Task: estimate the r²SCAN-D4//ωB97X-D3(BJ) result for the gas-phase dissociative electron attachment e⁻ + IrCp(N2) → Ir(N2)⁻ + Cp (remark: not checked against measurements; a ground state's spin is unsure).
Answer: E$_{th}$ (thermochemical, 0 K) 2.23 eV

Task: estimate the ωB97M-V//ωB97X-D3(BJ) result for the gas-phase dissociative electron attachment e⁻ + BMe2(PH3) → BMe(PH3)⁻ + CH3 (remark: not checked against measurements).
Answer: E$_{th}$ (thermochemical, 0 K) 3.73 eV

Q: What does r²SCAN-D4//ωB97X-D3(BJ) give for the gas-phase dissociative electron attachment e⁻ + TiMe → Ti + CH3⁻ (remark: not checked against measurements; a ground state's spin is unsure)?
A: The E$_{th}$ (thermochemical, 0 K) is 2.91 eV.

Q: What does B2GP-PLYP-D3(BJ)//ωB97X-D3(BJ) give for the gas-phase DEA reaction SiCl$_2$(CO) + e⁻ → SiCl(CO)⁻ + Cl (remark: not checked against measurements)?
A: The E$_{th}$ (thermochemical, 0 K) is 2.14 eV.

Q: What does ωB97M-V//ωB97X-D3(BJ) give for dissociative attachment of a free electron to an isolated SiO molecule to form Si⁻ and O (remark: not checked against measurements)?
A: The E$_{th}$ (thermochemical, 0 K) is 6.97 eV.

Task: estimate the B2GP-PLYP-D3(BJ)//ωB97X-D3(BJ) result for the gas-phase ion-pair formation e⁻ + CuCp(C2Me2) → CuCp⁻ + MeC≡CMe⁺ + e⁻ (C2Me2: 2-butyne) (remark: not checked against measurements; a structure keeps a stray imaginary mode).
Answer: E$_{th}$ (thermochemical, 0 K) 10.39 eV

Task: estimate the r²SCAN-D4//ωB97X-D3(BJ) result for the gas-phase ion-pair formation e⁻ + HCOCl → HCO⁺ + Cl⁻ + e⁻ (remark: not checked against measurements).
Answer: E$_{th}$ (thermochemical, 0 K) 8.45 eV

Q: What does r²SCAN-D4//ωB97X-D3(BJ) give for the gas-phase dissociative ionization e⁻ + BHMe2 → BMe2⁺ + H + 2 e⁻ (remark: not checked against measurements)?
A: The E$_{th}$ (thermochemical, 0 K) is 10.30 eV.

Task: estimate the CCSD(T)//ωB97X-D3(BJ) result for the gas-phase dissociative electron attachment e⁻ + SiClI3 → SiClI2⁻ + I (remark: not checked against measurements).
Answer: E$_{th}$ (thermochemical, 0 K) -0.33 eV

Q: What does ωB97M-V//ωB97X-D3(BJ) give for the gas-phase dissociative ionization e⁻ + Zr(NMe2)3 → Zr(NMe2)2 + NMe2⁺ + 2 e⁻ (remark: not checked against measurements; a ground state's spin is unsure; spin-contaminated; the ion is taken intact, though it has a lower isomer)?
A: The E$_{th}$ (thermochemical, 0 K) is 12.66 eV.

Task: estimate the ωB97M-V//ωB97X-D3(BJ) result for the gas-phase dissociative ionization e⁻ + AlMe2(OMe) → AlMe2⁺ + OCH3 + 2 e⁻ (remark: not checked against measurements).
Answer: E$_{th}$ (thermochemical, 0 K) 11.03 eV

Task: estimate the ωB97M-V//ωB97X-D3(BJ) result for the gas-phase ion-pair formation e⁻ + Ru(allyl)I(CO)3 → RuI(CO)3⁻ + allyl⁺ + e⁻ (remark: not checked against measurements).
Answer: E$_{th}$ (thermochemical, 0 K) 7.88 eV

Task: estimate the CCSD(T)//ωB97X-D3(BJ) result for the gas-phase dissociative electron attachment e⁻ + BH(NEtMe) → BH + NEtMe⁻ (remark: not checked against measurements).
Answer: E$_{th}$ (thermochemical, 0 K) 3.89 eV

Task: estimate the B2GP-PLYP-D3(BJ)//ωB97X-D3(BJ) result for the gas-phase ion-pair formation e⁻ + Mo(C6H6)(CO)3 → Mo(CO)3⁻ + C6H6⁺ + e⁻ (remark: not checked against measurements).
Answer: E$_{th}$ (thermochemical, 0 K) 10.67 eV

Q: What does ωB97M-V//ωB97X-D3(BJ) give for the gas-phase ion-pair formation e⁻ + pyrazole → C3H3N2⁺ (SMILES C1=C[N]N=C1) + H⁻ + e⁻ (remark: not checked against measurements)?
A: The E$_{th}$ (thermochemical, 0 K) is 13.37 eV.

Task: estimate the ωB97M-V//ωB97X-D3(BJ) result for the gas-phase dissociative electron attachment e⁻ + GaMeCl2 → GaCl2 + CH3⁻ (remark: not checked against measurements).
Answer: E$_{th}$ (thermochemical, 0 K) 3.16 eV